Simulation summary

1. WMoSe$_{4}$ in P-3m1, trigonal, neutral Se-on-Mo antisite defect ($\mathrm{Se_{Mo}}$), 36-atom cell: PBE+D3(BJ) average outward breathing displacement of the defect's nearest neighbours 0.152 Å, maximum host-atom displacement Δr$_{max}$ 0.200 Å
2. TaNbRu$_{6}$ in P4/mmm, tetragonal, neutral vacancy on the Ru sublattice ($\mathrm{V_{Ru}}$) (next to 4 Nb and 8 Ru), 32-atom cell: PBEsol average outward breathing displacement of the defect's nearest neighbours -0.009 Å, maximum host-atom displacement Δr$_{max}$ 0.028 Å
3. In3Ga4As3Sb4 in Cm, neutral In vacancy (next to 4 As), 42-atom cell: PBE average outward breathing displacement of the defect's nearest neighbours -0.298 Å, maximum host-atom displacement Δr$_{max}$ 0.414 Å
4. Ti3NbCN3 in R3m, neutral N-on-C antisite, 32-atom cell: PBE average outward breathing displacement of the defect's nearest neighbours 0.025 Å, maximum host-atom displacement Δr$_{max}$ 0.046 Å
5. gamma-indium monoselenide, neutral vacancy on the In sublattice ($\mathrm{V_{In}}$) (site 2 of 2), under -0.5% of biaxial strain in the (0001) plane, 28-atom cell: PBE+D3(BJ) average outward breathing displacement of the defect's nearest neighbours -0.776 Å, maximum host-atom displacement Δr$_{max}$ 1.348 Å
6. Bi4Te2Se in R-3m, neutral Bi-on-Te antisite, 28-atom cell: PBE+D3(BJ) average outward breathing displacement of the defect's nearest neighbours -0.063 Å, maximum host-atom displacement Δr$_{max}$ 0.107 Å
7. CaSeO$_{4}$ (calcium selenate) in I4$_{1}$/a, tetragonal, neutral vacancy on the Se sublattice ($\mathrm{V_{Se}}$), 24-atom cell: r2SCAN average outward breathing displacement of the defect's nearest neighbours -0.330 Å, maximum host-atom displacement Δr$_{max}$ 1.250 Å
8. LaB$_{6}$ (lanthanum hexaboride) in Pm-3m, cubic, neutral vacancy on the La sublattice ($\mathrm{V_{La}}$), 28-atom cell: r2SCAN average outward breathing displacement of the defect's nearest neighbours -0.010 Å, maximum host-atom displacement Δr$_{max}$ 0.014 Å
9. In$_{2}$GaAlSb$_{4}$ in P1, triclinic, neutral vacancy on the Al sublattice ($\mathrm{V_{Al}}$), 32-atom cell: r2SCAN average outward breathing displacement of the defect's nearest neighbours -0.261 Å, maximum host-atom displacement Δr$_{max}$ 0.339 Å
10. HfTi3Si4 in Pm, neutral Si vacancy (site 3 of 4), 32-atom cell: PBEsol average outward breathing displacement of the defect's nearest neighbours -0.015 Å, maximum host-atom displacement Δr$_{max}$ 0.124 Å
11. YRu$_{2}$Si$_{2}$ in I4/mmm, tetragonal, neutral vacancy on the Ru sublattice ($\mathrm{V_{Ru}}$), 25-atom cell: r2SCAN average outward breathing displacement of the defect's nearest neighbours -0.093 Å, maximum host-atom displacement Δr$_{max}$ 0.106 Å
12. CoAl$_{2}$O$_{4}$ (cobalt aluminate) in Fd-3m, cubic, neutral vacancy on the Co sublattice ($\mathrm{V_{Co}}$), 28-atom cell: LDA average outward breathing displacement of the defect's nearest neighbours 0.057 Å, maximum host-atom displacement Δr$_{max}$ 0.075 Å